Formula & Space group & System & Theory & Remark & Highest Γ-point phonon frequency [cm⁻¹] \\
\hline
Al$_3$Cu$_2$ & I4/mmm, no. 139 & at 4 GPa & HSE06 hybrid DFT & without LO-TO splitting & 305 \\
ZnSn5 & Cmmm & - & DFT-LDA & doubtful: it relaxed to a cell whose proportions differ from the given one's by over 8%; without LO-TO splitting & 141 \\
ZnCd$_4$S$_2$Se$_3$ & R3m, no. 160 & - & PET-OMAD-S (machine-learned potential) & without LO-TO splitting & 292 \\
GaAl$_5$As$_6$ & Pmm2, no. 25 & - & PET-OMAD-S (machine-learned potential) & without LO-TO splitting & 370 \\
VSn2Se6 & R-3 & - & HSE06+D3(BJ) & not the ground state; doubtful; without LO-TO splitting & 243 \\
ordered Sn$_{0.5}$Si$_{0.5}$O$_2$ & P222$_1$, no. 17 & - & MACE-MPA-0 (machine-learned potential) & without LO-TO splitting & 1001 \\
AlC$_2$ & P6/mmm, no. 191 & same cell size and shape as AlB$_2$ & DFT-LDA & without LO-TO splitting & 366 \\
Ca$_3$PF$_3$ & P2$_1$/m, no. 11 & - & HSE06 hybrid DFT & without LO-TO splitting & 471 \\
NbSi & Pnma, no. 62 & - & DFT (PBEsol) & without LO-TO splitting & 444 \\
Cu$_2$InAlS$_4$ & I$\bar{4}$2m, no. 121 & [001] axis strained uniaxially by -3% & r2SCAN meta-GGA & without LO-TO splitting & 450 \\
InGa$_5$P$_5$Sb & P3m1, no. 156 & same cell size and shape as InGa$_5$As$_5$Sb & DFT (PBEsol) & without LO-TO splitting & 330 \\
SrPbHgO$_2$ICl & Cm, no. 8 & - & r2SCAN meta-GGA & without LO-TO splitting & 567 \\
ordered SrAs$_{0.25}$P$_{2.75}$ & P1, no. 1 & same cell size and shape as Ba$_4$AsP$_{11}$ & r2SCAN meta-GGA & without LO-TO splitting & 453 \\
Zn2ZrN2 & P-3m1 & on the lattice of Mg2ZrN2 & PET-OMAD-S (machine-learned potential) & without LO-TO splitting & 495 \\
Sr$_4$ZnCdP$_2$As$_2$ & Pm, no. 6 & - & DFT (PBEsol) & without LO-TO splitting & 345 \\
In$_2$NSb & R3m, no. 160 & - & r2SCAN meta-GGA & without LO-TO splitting & 569 \\
Zn$_2$CdHgS$_3$Se & Pm, no. 6 & +2.4% (001) biaxial strain, out-of-plane dimension fixed & r2SCAN meta-GGA & without LO-TO splitting & 290 \\
Fe$_2$Sb$_2$O$_7$ & C2/m, no. 12 & - & r2SCAN meta-GGA & not the ground state; without LO-TO splitting & 885 \\
Mg$_2$Pd$_2$Al & Immm, no. 71 & [001] axis strained uniaxially by +1% & DFT (PBEsol) & without LO-TO splitting & 377 \\
Al$_4$CO$_4$ & Cmc2$_1$, no. 36 & [010] axis strained uniaxially by -1% & r2SCAN meta-GGA & without LO-TO splitting & 923 \\
Cd$_2$SnO$_4$ & Pbam, no. 55 & +2.4% shear deformation between [001] and [010] & CHGNet 0.3.0+D3(BJ) (machine-learned potential) & without LO-TO splitting & 540 \\
Zn$_2$Ge$_2$P$_3$Sb & C2, no. 5 & - & DFT (PBEsol) & without LO-TO splitting & 366 \\
HfSnS$_2$Te$_2$ & P$\bar{3}$m1, no. 164 & - & r2SCAN+rVV10 & without LO-TO splitting & 320 \\
AgCu$_2$VSe$_4$ & P$\bar{4}$2m, no. 111 & - & BLYP & without LO-TO splitting & 313 \\